## diamond cubic elemental silicon (space group Fd-3m), O–Au complex (O_i–Au_Si), charge 0, spin 1/2, about Cs symmetry, nucleus: Au with 4 Si at 2.37 to 2.43 Å, part of the defect, 2.42 Å from the atom with the most spin
HSE06 results
remark: transition-metal guests' couplings missed their lab check
¹⁹⁷Au hyperfine A-tensor eigenvalue closest to zero: -14.3 MHz
¹⁹⁷Au principal hyperfine coupling constant of intermediate magnitude: -70.6 MHz
largest-magnitude principal value of the ¹⁹⁷Au hyperfine tensor: -76.6 MHz
core-polarization part of the isotropic ¹⁹⁷Au hyperfine coupling: -2.88 MHz